Simulation summary

LiYCu2P2, (10-10) film, about 14 Å thick
functional: rMS-RPBEl
average DOS within approximately ±0.2 eV of the Fermi level: 0.104 states/eV per atom

CaY6Se8 (Fm-3m)
functional: SG4
remark: doubtful
average DOS within approximately ±0.4 eV of the Fermi level: 0.418 states/eV per atom